Simulation summary

Task: estimate the LAK on r2SCAN geometries result for an O atom (bonded to 2 In and 2 Zn; 3.40 Å from the defect) at an O vacancy holding one H (charge +1; as H on metal; the missing O was bonded to 1 Ga and 2 Zn; nearest metals Ga at 1.9 Å, Zn at 2.1 Å, Zn at 2.2 Å, Zn at 3.0 Å and Ga at 3.0 Å) in amorphous InGaZnO4 of low density (5.24 g/cm³) (remark: such values missed their lab check; a learned potential made the glass; includes a lasting rearrangement of the glass).
Answer: quadrupole coupling C_Q of ¹⁷O -1.35 MHz